crystal  symmetry  case  functional  remark  CBM effective mass [mₑ]
tetragonal PbFAt  P4/nmm  -  r2SCAN+rVV10  -  0.35
trigonal GaSiO₃  P3̄1m  -  PBEsol  -  0.39
monoclinic Al₅P₄As  Cm  -  PBEsol  doubtful  0.31
monoclinic CaPb₂O₂Cl₂  C2/m  -  rVV10  -  0.49
In2Ga3P3S3  Pmm2  -  PBEsol  -  0.15
m-gallium telluride  -  two-dimensional structure, 2 layers  rev-vdW-DF2  -  0.25
rhombohedral CaTlTeI  R3m  -  SCAN+rVV10  -  0.99
Pb6Te3SeS2  Pmmm  -  r²SCAN  doubtful  0.18